AuCl [Cmcm]; r2SCAN, on the structure from r2SCAN+D4; electronic permittivity in r2SCAN: 4.65
LuCu5S4 [C2/c]; r2SCAN, on the structure from r2SCAN; electronic permittivity in r2SCAN: 9.23
KAg2PS4 [I-42m]; r2SCAN, on the structure from r2SCAN+rVV10; electronic permittivity in r2SCAN: 5.47
CaZn2N2 [P-3m1]; r2SCAN, on the structure from HSE06; electronic permittivity in r2SCAN: 7.01
BeAl2S4 [Fd-3m]; r2SCAN, on the structure from r2SCAN+rVV10; electronic permittivity in r2SCAN: 5.69
Tl2Cu2TiS4 [P42/mcm]; r2SCAN, on the structure from r2SCAN+rVV10; electronic permittivity in r2SCAN: 8.09
Cu2GaBS4 [Pmn21]; r2SCAN, on the structure from r2SCAN; electronic permittivity in r2SCAN: 7.36
Hg3IBr5 [Cc]; r2SCAN, on the structure from r2SCAN+rVV10; electronic permittivity in r2SCAN: 4.32